With r²SCAN, we obtain for the (22-43) surface of ScZr7Ru (space group R3) a γ_surf of 1.7 J m-2. With r²SCAN, we obtain for the GdFeNi4(221) surface (space group Cmmm, No. 65) a γ_surf of 2.1 J m-2. With r²SCAN, we obtain for the AlB2-type LuB2(0001) surface a γ_surf of 3.2 J m-2. With r²SCAN, we obtain for the AlSi2C2N(20-21) surface (space group P63mc, No. 186) (remark: may be polar) a γ_surf of 2.9 J m-2. Calculations on the (101) surface of Al3Te5 (space group Pnnm) with r²SCAN yield a γ_surf of 0.3 J m-2. Calculations on the ThNb3O6(11-20) surface (space group P6322, No. 182) with r²SCAN yield a γ_surf of 1.4 J m-2. With r²SCAN+rVV10, we obtain for the YIn11N12(010) surface (space group Cmc21, No. 36) a γ_surf of 1.6 J m-2. With r²SCAN+rVV10, we obtain for the (001) surface of TiTaS4 (space group P2/m) a γ_surf of 0.2 J m-2. With r²SCAN+rVV10, we obtain for the (001) surface of InGaN2 (space group I-42d) (remark: may be polar) a γ_surf of 2.5 J m-2. With r²SCAN, we obtain for the Ca3Mg6Si5(11-20) surface (space group P63/m, No. 176) a γ_surf of 0.9 J m-2. With r²SCAN, we obtain for the LiFeSi2(210) surface (space group Fm-3m, No. 225) (spin-restricted) a γ_surf of 1.0 J m-2. With r²SCAN+rVV10, we obtain for the CaPb3Te4(110) surface (space group Pm-3m, No. 221) a γ_surf of 0.5 J m-2. With r²SCAN+rVV10, we obtain for the AgCuSnTe3(001) surface (space group P21/m, No. 11) a γ_surf of 0.3 J m-2. With r²SCAN, we obtain for the Tl4SrTe3(001) surface (space group I4/mcm, No. 140) a γ_surf of 0.2 J m-2. Calculations on the Rb6PdGe4Cl24(110) surface (space group C2/m, No. 12) with r²SCAN+rVV10 (remark: perhaps lowered by a distortion) yield a γ_surf of 0.2 J m-2. Calculations on the CoAl2(111) surface (space group Fm-3m, No. 225) (spin-restricted) with r²SCAN yield a γ_surf of 1.6 J m-2. Calculations on the (20-21) surface of CdS2 (space group P63/mmc) with r²SCAN+D4 (remark: perhaps lowered by a distortion) yield a γ_surf of 0.3 J m-2. Calculations on the YHf2N3(110) surface (space group I4/mmm, No. 139) with r²SCAN yield a γ_surf of 1.3 J m-2. Calculations on the (010) surface of Ti4CO2 (space group Cmmm) with r²SCAN yield a γ_surf of 1.6 J m-2. With r²SCAN, we obtain for the Pb4Zr3TiO12(031) surface (space group Pm, No. 6) a γ_surf of 1.0 J m-2. With r²SCAN, we obtain for the (10-11) surface of MoReSi2 (space group P-6m2) a γ_surf of 2.7 J m-2. With r²SCAN, we obtain for the Sr3PbO4(010) surface (space group Fmm2, No. 42) a γ_surf of 0.5 J m-2. With r²SCAN, we obtain for the ReAlSi(001) surface (space group I4mm, No. 107) (remark: may be polar) a γ_surf of 2.5 J m-2. Calculations on the MgTiB4(0001) surface (space group P6/mmm, No. 191) with r²SCAN yield a γ_surf of 1.6 J m-2. Calculations on the BaNiO3(21-30) surface (space group P63cm, No. 185) (spin-restricted) with LDA (remark: may be polar) yield a γ_surf of 0.9 J m-2. Calculations on the Be2PdSe3(101) surface (space group P42/mmc, No. 131) with r²SCAN yield a γ_surf of 0.7 J m-2. With r²SCAN+rVV10, we obtain for the (102) surface of TlNbI3Br2Cl (space group P1) a γ_surf of 0.2 J m-2. With GGA-PBEsol, we obtain for the (211) surface of Sc3O4 (space group Fd-3m) a γ_surf of 1.3 J m-2. With r²SCAN+rVV10, we obtain for the CsRbCd2MnTe4(211) surface (space group Ima2, No. 46) a γ_surf of 0.4 J m-2. Calculations on the HfTi2Nb4Mo(01-18) surface (space group R3m, No. 160) with r²SCAN yield a γ_surf of 2.1 J m-2. With r²SCAN+U, we obtain for the (110) surface of KBaCuO3 (space group Pbca) a γ_surf of 0.4 J m-2. Calculations on the calcite-type ScBO3(10-17) surface with r²SCAN+rVV10 yield a γ_surf of 1.4 J m-2.